DFT results

r²SCAN gives Fe9Al7In5 (P1) an E_f of -0.04 eV atom⁻¹. PET-OMAD-S (machine-learned potential) gives a neutral iridium antisite on the hafnium site (next to 8 Zn) in Zn3IrHf4 (Pmmm) (32-atom supercell, elemental reference states) a formation energy E_f of 0.33 eV. r²SCAN predicts that the (110) surface of CaSiN2 (I-42d) (3.7 Å film) has an ionization potential (IP) of 4.34 eV. TASK gives bismuth substituting for sulfur in KRb3S2 (P-4m2) (substituted fraction x = 1/8) a total spin moment ms of the cell of 1 μ_B. optB86b-vdW predicts that a neutral scandium antisite on the rhodium site (site 2 of 2) in Rh3FeSc4 (I4/mmm) (32-atom supercell, elemental reference states) (remark: doubtful: it includes the strain energy of another functional's geometry) has a formation energy E_f of 2.80 eV. vdW-DF-cx gives the (100) surface of HfNbSn (I4/mmm) (8.0 Å film) a vacuum work function of 4.01 eV. SevenNet-l3i5 (machine-learned potential) gives bromine substituting for selenium (site 5 of 5) in Pt2Ta2Se5Te3 (P3m1) (substituted fraction x = 1/20) (remark: doubtful: it includes the strain energy of another functional's geometry) a substitutional energy of 0.25 eV. r²SCAN predicts that AgRh2Sc3 (P4/mmm) has a mean density of states in a window of roughly ±0.4 eV centred on EF of 0.575 states/eV per atom. PET-OMat-S (machine-learned potential) predicts that manganese substituting for cobalt in AlCo2U2 (P4/mbm) (substituted fraction x = 1/12) has a substitutional energy of 0.37 eV. DFT-LDA gives zinc substituting for copper in K4Cu2SbBi (Amm2) (substituted fraction x = 1/8) (remark: doubtful: it includes the strain energy of another functional's geometry) a substitutional energy of 0.08 eV. HSE03 predicts that GaCd2AgSe4(010) (Cm) (4.2 Å thin film) has a calculated E_gap of 2.51 eV. Experimentally, bulk GaCd2AgSe4 (phase not stated) has a band gap of 1.74 eV (77 K, approximate value). LAK predicts that lutetium substituting for strontium in ScSr2SbO6 (I4/m) (substituted fraction x = 1/8) has a calculated widest gap in the density of states around EF of 4.537 eV and a calculated energy of the lowest unoccupied state relative to the highest occupied state of 0.000 eV. HSE predicts that a neutral Sb-on-Cu antisite in Ti5CuSb2 (C2/c) (32-atom cell) has a mean density of states in a window of roughly ±0.4 eV centred on EF of 0.592 states/eV per atom. r2SCAN+rVV10 gives cobalt substituting for nickel in NiRb2Br4Cl2 (I4/mmm) (substituted fraction x = 1/4) a substitutional energy of 0.01 eV. SevenNet-l3i5 (machine-learned potential) predicts that GaAgMg2S4 (I-42m) has a modulus of rigidity (Hill average) of 18.95 GPa, a VRH Young's modulus of 51.06 GPa, a second-order elastic constant C11 of 73.61 GPa, a second-order elastic constant C12 of 49.77 GPa, a second-order elastic constant C13 of 47.00 GPa and a second-order elastic constant C33 of 68.78 GPa. r²SCAN gives Te substituting for Fe in LiLa2FeO6 (R-3) (1 in 4) (remark: not the ground state) a total spin moment ms of the cell of 8 μ_B and a largest local magnetic moment (spin contribution) of 2.225 μ_B. PET-OMAD-S (machine-learned potential) gives the (110) surface of AgCu5 (Amm2) (6.7 Å film) a surface energy per unit area of 1.64 J/m^2. PET-OMat-S (machine-learned potential) predicts that InGa4Al (C2/m) has an E_f of 0.05 eV atom⁻¹. HSE gives AuCu2RuLa4 (Pmm2) an E_f of -0.38 eV atom⁻¹. GGA-PBEsol predicts that the (101) surface of Sc5Zn4Al (P4/mmm) (13.0 Å film) has a mean density of states in a window of roughly ±0.2 eV centred on EF of 1.012 states/eV per atom. r²SCAN gives SnZnCu2S3Se (P1) a calculated widest gap in the density of states around EF of 0.373 eV and a calculated energy of the lowest unoccupied state relative to the highest occupied state of 0.373 eV. r2SCAN+rVV10 gives the (110) surface of ZrRuFeSn (F-43m) (8.9 Å film) a vacuum work function of 4.24 eV. GGA-PBEsol gives the (101) surface of NbW4Mo5 (P4/mmm) (9.3 Å film) a vacuum work function of 4.01 eV. HSE06+D3 gives SrO4Cl2 (Ccce) a calculated lowest direct bandgap of 4.450 eV.